DFT results

Calculations on Ga grain-boundary diffusion in the (101̄1)[12̄10] symmetric tilt GB of HCP Ru with RPBE (remark: the same calculation in r2SCAN missed its lab check) yield a segregation energy from the Ru lattice interior, most stable bulk site as reference (negative = stable segregation) of -0.52 eV. With r2SCAN meta-GGA, we obtain for a Ga atom (bonded to 4 O; 2.84 Å from the defect) at interstitial H (charge +1; as a hydroxyl; nearest metals In at 2.5 Å, Zn at 2.5 Å, Zn at 2.5 Å, Ga at 2.8 Å and Zn at 3.1 Å) in InGaZnO₄ with an amorphous structure (remark: not checked against measurements; a learned potential made the glass; without the cell's charged background, about 0.2 eV higher per unit of positive charge; with the core hole its sign may differ) a Ga 1s XPS binding energy shift (initial-state approximation) referenced to the mean of all Ga sites in the defect-free film of 0.25 eV and an initial-state chemical shift of the Ga 1s XPS binding energy from the same atom's defect-free value of 0.11 eV. With r²SCAN on HSE06 geometries, we obtain for Sn on Ga's site next to interstitial H in wurtzite GaN [P63mc] (charge +1, spin 1/2, about Cs symmetry, nucleus: N with 1 H at 1.03 Å and 3 Ga at 1.97 Å, 2.54 Å from the atom with the most spin) (remark: this charge is never the stable one; in a test radical the isotropic part was over 25% off the all-electron value) a ¹⁴N isotropic hyperfine coupling constant of 110 MHz and a dipolar hyperfine coupling T of ¹⁴N (A∥ = A_iso + 2T) of 1.47 MHz. With rev-vdW-DF2 with HSE06 band edges, we obtain for a Pb-for-Ga substitution (PbGa) in monoclinic GaAl₇N₈ [Cm] (atomically ordered alloy, each species in equilibrium with its pure elemental phase) (remark: not checked against measurements) a defect formation energy at mid-gap of 4.53 eV and a thermodynamically stable charge state at E_F = E_VBM + E_g/2 of 1 e. With transition-state theory on PBEsol with r²SCAN+rVV10's prefactor, we obtain for a single Hf adatom at an A step (with a square microfacet) of Cu(111) (remark: the same calculation in r2SCAN+rVV10 missed its lab check on barriers; the adatom is metastable, as it's lower once it enters or rearranges the surface; only a scale, as the barrier is under 3 kT) a Γ_hop per path on the terrace at 25 °C of 1.3e+11 s⁻¹, a Γ_hop per path on the terrace at 100 °C of 2.1e+11 s⁻¹, a Γ_hop per path on the terrace at 250 °C of 3.6e+11 s⁻¹ and a Γ_hop per path on the terrace at 400 °C of 4.8e+11 s⁻¹. Calculations on the transition state for gas-phase oxidative addition of NH₃ to Ru(CH₂CHCH₂)₂ to give RuH(CH₂CHCH₂)₂(NH₂) (on the S = 0 spin surface) with ωB97X-D3(BJ) yield an imaginary-mode wavenumber (magnitude) of 1051 cm-1 and a net charge of the first reactant fragment from Hirshfeld population analysis of 0.08 e. Calculations on an Al–Ta defect pair (AlHf–TaHf) in monoclinic hafnium oxide (charge state 0) with r2SCAN meta-GGA (remark: such values missed their lab check) yield an initial-state ΔE_B(O 1s) w.r.t. perfect crystal (one atom at r = 2.9 Å from defect center, higher-valued of 2 site types at this r) of -0.03 eV, an initial-state O 1s ΔBE referenced to the defect-free host (1 atom, distance to defect center 3.1 Å, algebraic minimum over 2 nonequivalent sites at that distance) of -0.23 eV, an initial-state ΔE_B(O 1s) w.r.t. perfect crystal (one atom at r = 3.1 Å from defect center, higher-valued of 2 site types at this r) of 0.39 eV, a defect-induced change in the 1s binding energy of one oxygen atom 3.2 Å from the center of the defect (initial-state model, relative to the perfect crystal) of 0.16 eV, a defect-induced change in the 1s binding energy of one oxygen atom 3.7 Å from the center of the defect (initial-state model, relative to the perfect crystal) of -0.19 eV and a defect-induced change in the 1s binding energy of one oxygen atom 3.8 Å from the center of the defect (initial-state model, relative to the perfect crystal) of 0.22 eV. Calculations on one additional Ni atom in a low-density amorphous SiO₂ network (q = 0, average of the lowest-energy sites of the cells) with r2SCAN meta-GGA (remark: the glass is a bond-switching model) yield a Bader charge of Ni of 0.12 e and a total spin moment M_tot of 0.0 μ_B.